First-principles data

PBEsol predicts that the (001) surface of YZrGa (I4/mmm) has a surface energy of 0.93 J/m2.
r2SCAN+rVV10 gives Sc<sub>2</sub>SiP(101) surface (Cmcm, No. 63) a surface energy of 1.18 J/m2.
r2SCAN+rVV10 gives the (10-17) surface of PbZnO3 (R-3) a surface energy of 0.97 J/m2.
r2SCAN predicts that NaSr<sub>17</sub>Cu<sub>18</sub>P<sub>18</sub>(21-31) surface (P-3m1, No. 164) has a surface energy of 1.04 J/m2.